Calculated properties

## the aqueous equilibrium [Ce(H2O)8]³⁺ + H3SiO4⁻ ⇌ [Ce(H3SiO4)(H2O)7]²⁺ + H2O, ligand, in any protonation state: silicate
ωB97M-V/SMD//B3LYP-D4 with no outer waters results
remark: this method missed its lab check; the method's mean absolute error on like measurements is 8.1 log units
log stability constant (log₁₀ K) at 25 °C: 11.4
standard Gibbs free energy of reaction at 25 °C: -65.1 kJ mol⁻¹

## cyclo[CH2CHCHCHCHCH] adsorbed on Mo/N-terminated β-Mo2N(001)
r2SCAN+rVV10//rev-vdW-DF2 results
remark: the same calculation in rev-vdW-DF2 missed its lab check
formation energy with CH₄(g) and H₂(g) as reference states: 4.60 eV

## bixbyite In2O3 [Ia-3], interstitial Ru
HSE06 hybrid DFT results
remark: a lower state may be missing; a further charge may be stable; this method missed its lab check
lowest value of q among the stable charge states: 0.00 e

## TiSi2 [Fddd], free-standing 1.24 nm thick (010) film, with a the shortest axis and c the longest, 18 atomic layers, both faces Si-terminated and cut 0.72 Å above the next Ti layer, 300 K, current along [10-1]
PBEsol on rescaled r2SCAN geometries results
remark: not checked against measurements
ballistic conductance per width G/W at -0.2 eV relative to the Fermi level: 8.32 G₀/nm
ballistic conductance per width G/W at -0.1 eV relative to the Fermi level: 7.77 G₀/nm
ballistic conductance per width G/W at +0.1 eV relative to the Fermi level: 6.94 G₀/nm
ballistic conductance per width G/W at +0.2 eV relative to the Fermi level: 6.21 G₀/nm